Calculated properties

HCl-adsorbed hydroxylated hexagonal La<sub>2</sub>O<sub>3</sub>(0001) (5.0 HCl nm⁻², rearranged OH termination), cell area 1.20 nm² by r²SCAN+rVV10 (remark: a rebuilt layer, which a real surface needn't reach) -> mean q<sub>Bader</sub>(O) before modification, lifted surface O bonded to 1 added H atoms -1.36 e, mean q<sub>Bader</sub>(O) after modification, lifted surface O bonded to 1 added H atoms -1.31 e, initial mean length of the O–La back bonds that survive modification, for surface O that ends up lifted and bonded to 1 added H 2.378 angstrom, mean bond length after surface treatment for the retained back bonds to lanthanum of a lifted surface oxygen atom binding 1 added H 2.608 angstrom
aqueous oxidation of a corner Si(OH)-Si linkage in an H-terminated 10-atom Si cluster that represents the (111) surface, by H<sub>2</sub>O<sub>2</sub> in the presence of NH<sub>3</sub>, multi-step oxidation pathway, 3 extra explicit waters, 1 mol L⁻¹ pre-associated etchant by PBE0-D3(BJ)/SMD//B3LYP-D4 (remark: this method missed its lab check; no saddle was found, so a constrained structure stands in for it) -> Gibbs energy of the third transition state relative to the separated reactants (Si-O forms, O-O breaks and H transfer, 25 °C) 68.1 kJ/mol
Si(100)-(2×1), with one H on each dimer atom, etch step (*Si)2(*SiH)SiI + HI(g) → (*Si)(*SiH)SiI2 + *SiH (HI breaking the Si-Si back bond), 1.18 nm² cell by r²SCAN+rVV10 -> Si-I distance at the transition state (a bond that the reaction forms) 3.30 Å, Si-H distance at the transition state (a bond that the reaction forms) 1.78 Å, scissile I–H bond length in the transition structure 2.39 angstrom, TS bond distance of the Si–Si bond cleaved in the reaction 2.64 angstrom, lower bound on the wavenumber of the unstable (imaginary) mode at the TS 427 cm⁻¹
cubic InP (indium monophosphide) [F-43m, cubic], Ge_P at the In core of the 90° Shockley partial dislocation, Burgers vector 1/6⟨112⟩, line along ⟨110⟩, glide plane (111), core structure: glide set, with the double-period reconstruction, one defect per 16.7 Å of line by DFT (r2SCAN) (remark: this method missed its lab check in Si; includes the potential of a charged line, which depends on the cell) -> defect–dislocation interaction energy, attraction counted as positive, Fermi energy 0.54 eV above the valence band edge 0.97 eV, defect–dislocation interaction energy, attraction counted as positive, Fermi energy 1.03 eV above the valence band edge 0.32 eV
amorphous indium gallium zinc oxide with an atomic ratio of In:Ga:Zn = 2:3:1, Ga atom (bonded to 5 O; to 4 O without the defect; 2.54 Å from the defect) at interstitial H (charge -1; as a hydroxyl; nearest metals Ga at 2.5 Å, In at 2.6 Å, In at 2.7 Å, In at 3.0 Å and In at 3.2 Å) by DFT (r2SCAN) (remark: such values missed their lab check; a learned potential made the glass; it may ionize in a larger cell; metals trap two of the electrons, and in HSE06 such forms are almost never as stable as charge +1) -> ⁷¹Ga quadrupolar coupling constant C_Q 23.9 MHz, quadrupolar asymmetry 0.49
monoclinic ZrO2 [P21/c], Sc on Zr's site next to a vacancy of O, charge +2, spin 1/2, on the O site with 3 Zr at a mean 2.09 Å, about C1 symmetry, nucleus: Sc with 6 O at 2.04 to 2.17 Å, part of the defect, 2.17 Å from the atom with the most spin by DD-PBE0 on HSE06 geometries -> net spin within the atom's Voronoi cell -0.010 electrons
bixbyite dysprosium sesquioxide, interstitial Ta, dopant-favourable growth limit, μ_Ta − μ_Ta(elemental) = 0 eV by r²SCAN with HSE06 band edges (remark: a lower state may be missing; the guest's 4f shell is frozen; not checked against measurements) -> defect formation energy at the valence band maximum (q = -3) 22.45 eV
polar orthorhombic Hf<sub>0.5</sub>Zr<sub>0.5</sub>O<sub>2</sub> (space group 29) with cation-site Cr at 12.5% and compensating O vacancies on 3.12% of the O sublattice, σ = 0, Hf<sub>14</sub>Zr<sub>14</sub>Cr<sub>4</sub>O<sub>62</sub> SQS (one configuration), homogeneous P reversal through P4_2/nmc by DFT (PBEsol) (remark: not checked against measurements; the tetragonal structure is distorted) -> energy of the switched state referenced to the as-built state, dopants staying on the same sites 18.1 meV per formula unit, ½ΔP on switching, c-axis component 43.4 μC/cm2
diamond-cubic Ge [Fd-3m], P on Ge's site next to Sn on Ge's site, at the measured lattice, charge +1, atom: Sn with 1 P at 2.56 Å and 3 Ge at 2.59 to 2.60 Å, part of the defect by r²SCAN ΔSCF (remark: such values missed their lab check, which had only other elements; one k-point can split like atoms by about 0.3 eV) -> Sn 3d XPS chemical shift vs. Sn on the Ge site (q = 0) 0.58 eV, initial-state contribution to the Sn 3d core-level shift relative to substitutional Sn on the Ge site in charge state 0 0.55 eV, Sn 3d XPS shift due to final-state effects (referenced to tin substituting for germanium in the 0 charge state) 0.03 eV
interstitial F in amorphous In-Ga-Zn oxide (In:Ga:Zn = 3:1:1), at a site where it rests at charge -1 as a fluoride ion, with F bonded to In at 2.17 Å, In at 2.29 Å, In at 2.35 Å, Fermi level at the conduction band minimum, against ½F2 by HISS (remark: a learned potential made the glass; not checked against measurements; one site in one model) -> defect formation energy E^f[X^q] for q = -1 -3.92 eV
RhCl(CO)<sub>2</sub>* → Rh(CO)<sub>2</sub>* + Cl* on Al/Rh-terminated RhAl(110) with 5.9 Cl/nm² preadsorbed, A = 1.01 nm² by harmonic transition-state theory on RPBE//rev-vdW-DF2 (remark: the saddle has no imaginary mode on a rigid slab; may be too fast, as any rise to the separated fragments isn't counted) -> log10 of the reactive uptake coefficient at 300 °C, excluding site blocking by the layer -4.2
clean W(110), F atom (bonded to C; one of 3 alike) of intact adsorbed hexafluorobutadiene, adsorbate coverage of 0.88 per nm² by RPBE ΔSCF on r²SCAN+rVV10 geometries (remark: not checked against measurements; at best metastable, as a reacted form is lower) -> ΔE<sub>B</sub>(F 1s) + Φ(adsorbate-free surface), relative to the average over 3 F bonded to C in gaseous C<sub>4</sub>F<sub>6</sub> -3.65 eV
the gas-phase protolysis SiH(CH3)2(OH) + H2O → SiH(CH3)(OH)2 + CH4 by transition-state theory with Eckart tunneling on r²SCAN-D4//ωB97X-D3(BJ) (remark: the same calculation in ωB97M-V missed its lab check on rates) -> log₁₀ of the rate coefficient in cm³ molecule⁻¹ s⁻¹ at 100 °C in the high-pressure limit -34.8, log₁₀ of the rate coefficient in cm³ molecule⁻¹ s⁻¹ at 200 °C in the high-pressure limit -30.7, log₁₀ of the rate coefficient in cm³ molecule⁻¹ s⁻¹ at 300 °C in the high-pressure limit -27.9, log₁₀ of the rate coefficient in cm³ molecule⁻¹ s⁻¹ at 400 °C in the high-pressure limit -25.9
orthorhombic TiSi (titanium monosilicide) [Pnma, orthorhombic], randomly located silicon vacancy defects (V_Si), 12% Si-site defects, equivalent to 6.2 in every 100 lattice sites, spins initialized ferromagnetically by r²SCAN on PBEsol geometries (remark: this functional tends to overestimate metals' moments; relaxed without spin) -> mean absolute local magnetic moment 0.06 μ_B, maximum absolute atomic magnetic moment 0.95 μ_B
rutile TiO2 [P42/mnm], Ni on Ti's site, charge -2, spin 1, about D2h symmetry, nucleus: O with 2 Ti at 1.86 to 1.87 Å and 1 Ni at 2.05 Å, 2.05 Å from the atom with the most spin, mean of 4 alike by hybrid DFT (HSE06) -> ¹⁷O isotropic hyperfine coupling constant -19.0 MHz, electron–nuclear dipolar coupling constant T for ¹⁷O (A∥ = A<sub>iso</sub> + 2T) -3.75 MHz, quadrupolar coupling constant χ of oxygen-17 1.66 MHz, η<sub>EFG</sub> 0.79, net spin within the atom's Voronoi cell 0.035 electrons, PAW-sphere s spin population of the atom 0.004 electrons
cubic ceric oxide, K at the Ce position by DD-RSH-CAM -> nearest-neighbour distance d<sub>NN</sub> of K (neighbour: O), charge +1 2.63 angstrom, K displacement from the ideal lattice site, charge state +1 0.18 angstrom, nearest-neighbour distance d<sub>NN</sub> of K (neighbour: O), charge -1 2.56 angstrom, K displacement from the ideal lattice site, charge state -1 0.09 angstrom, nearest-neighbour distance d<sub>NN</sub> of K (neighbour: O), charge -3 2.59 angstrom, K displacement from the ideal lattice site, charge state -3 0.00 angstrom